[HSE12s] Rh7Sc4Ge6 (Im-3m), germanium-site bismuth (Bi_{Ge}), 16.7% Bi doping: density of states N(E) averaged over approximately E_F ± 0.4 eV = 0.299 states/eV per atom
[MS-B86bl] NiFe7B4 (Amm2), neutral iron monovacancy (V_{Fe}) (site 2 of 5), 36-site supercell: density of states N(E) averaged over approximately E_F ± 0.4 eV = 0.552 states/eV per atom, electron spin polarization in an energy window around E_F = -29.96 %, net spin magnetic moment per cell = 44.87 Bohr magnetons, maximum atom-resolved spin moment = 2.533 Bohr magnetons
[OFR2] NiIrSi4 (R-3m), silicon-site zinc (Zn_{Si}) (4-fold site), 1 out of 16: density of states N(E) averaged over approximately E_F ± 0.4 eV = 0.270 states/eV per atom
[r²SCAN] SnGe13C2 (Cm): density of states N(E) averaged over approximately E_F ± 0.4 eV = 0.101 states/eV per atom
[LDA] hexagonal copper(II) sulfide: density of states N(E) averaged over approximately E_F ± 0.4 eV = 0.332 states/eV per atom
[HSE] C15 ZrMo2 (Fd-3m), neutral Zr vacancy, 24-atom cell: density of states N(E) averaged over approximately E_F ± 0.4 eV = 0.619 states/eV per atom
[LDA] ZnAg3Au12 (P4/mmm), neutral silver monovacancy (V_{Ag}) (site 1 of 2), 32-site supercell: density of states N(E) averaged over approximately E_F ± 0.4 eV = 0.283 states/eV per atom
[HSE] Ba2VS4 (P21/m), neutral S vacancy (site 2 of 3), 28-atom cell: density of states N(E) averaged over approximately E_F ± 0.4 eV = 0.025 states/eV per atom, electron spin polarization in an energy window around E_F = 99.79 %, net spin magnetic moment per cell = 6 Bohr magnetons, maximum atom-resolved spin moment = 1.649 Bohr magnetons